formula	case	method	remark	energy of the initial state relative to the neutral site alone and a free H atom [eV]	energy of the final state relative to the neutral site alone and a free H atom [eV]
regular Si-O bond near the a-Y<sub>2</sub>O<sub>3</sub>/a-SiO<sub>2</sub> interface	0.7 Å into the amorphous SiO2 from interface 1, total charge 0, reaction: among the atoms of Si-O + a free H atom, a step that breaks Y-O, Y-O and Si-O and forms Y-O, Y-O, Y-O and O-H	r2SCAN meta-GGA	one path at one site in one model; an end point may not be fully relaxed; may include a change elsewhere in the stack; not checked against measurements	0.10	-0.41